Computed values

Formula; Space group; Case; Method; Total spin-up minus spin-down population of the B atoms [electrons]; Total spin-up minus spin-down population of the C atoms [electrons]; Total spin-up minus spin-down population of the N atoms [electrons]; Total spin-up minus spin-down population of the Si atoms [electrons]
h-boron nitride; No. 194; B-site C paired with B-site Si, at the measured lattice, charge +1, spin 1/2, about C1 symmetry; PBEsol on HSE06 geometries; 0.10; 0.04; 0.32; 0.53